{"formula": "MoNaO₂", "sg": "R3̄m, no. 166", "xc": "r2SCAN+U", "rigidity modulus [GPa]": 58, "E [GPa]": 148}
{"formula": "KLiV4O8", "sg": "C2/m", "xc": "r2SCAN+U", "mass density [g cm⁻³]": 4.13}
{"formula": "Fe₂NiCl₆", "sg": "C2/m, no. 12", "xc": "r2SCAN+U+rVV10", "mass density [g cm⁻³]": 3.36, "E_compound − E_competing phases [meV/atom]": 3}
{"formula": "LiFe(SO4)F", "sg": "C2/m", "xc": "r2SCAN+U", "ΔH_f [eV/atom]": -2.00}